DFT results

Crystal  Symmetry  System  Theory  Remark  Shortest interatomic distance [Å]
(110)-oriented In₄ZnCa₅ surface  P4/mmm, tetragonal  8.0 Å thick film  DFT (r2SCAN)  -  3.045
Sc₆Sb₃AsSe₂  C2/m, monoclinic  -  DFT (r2SCAN)  -  2.735
AgPt₂  P2₁/m, monoclinic  -  DFT (r2SCAN)  -  2.744
Ga₂Pt₇Ba₃  C2/m, monoclinic  -  DFT (r2SCAN)  -  2.525
TiCoScSi₂  C2/m, monoclinic  -  DFT (r2SCAN)  -  2.219
CsC₂N₅  C2/c, monoclinic  -  DFT (r2SCAN)  -  1.157
Ga₁₀AgLa₂  C2/m, monoclinic  -  DFT (r2SCAN)  -  2.451
Ga₂AlLi₃O₆  Cm, monoclinic  -  hybrid DFT (HSE06)  -  1.676
Ba₂OHI  C2/m, monoclinic  -  hybrid DFT (HSE06)  -  2.530
GaBi₃O₆  P2₁/c, monoclinic  -  DFT (PBEsol)  -  2.004
Ni3AgSn3  Cm  -  DFT (r2SCAN)  -  2.530
Ni₂CoSe₄  C2/m, monoclinic  -  DFT (r2SCAN)  -  2.363
Sr2MgPt2Sn3  Cm  -  DFT (r2SCAN)  -  2.711
Pt6Ni5Al  C2/m  -  DFT (PBEsol)  -  2.603
Pt₄Sr₃Ge₂  C2/m, monoclinic  -  DFT (r2SCAN)  -  2.447
(110)-oriented Cr₄Mo surface  I4/m, tetragonal  9.1 Å thick film  DFT (r2SCAN)  doubtful  2.201
Ba₅As₂  C2/c, monoclinic  -  DFT (r2SCAN)  -  3.329
IrNa₂O₄  C2/m, monoclinic  -  DFT (r2SCAN)  -  1.832
Ga₄N₃As  Cm, monoclinic  -  DFT (r2SCAN)  -  1.964
CaYO4  Cm  -  DFT (r2SCAN)  -  1.360
AuNaSe₂  P2₁/c, monoclinic  -  DFT (r2SCAN)  -  2.473
In₂Ag₆Au₃  C2/m, monoclinic  -  DFT (r2SCAN)  -  2.850
InCuMgTe₃  Cm, monoclinic  -  hybrid DFT (HSE06)  -  2.600
TaLaCa₂O₆  C2/m, monoclinic  -  hybrid DFT (HSE06)  -  1.988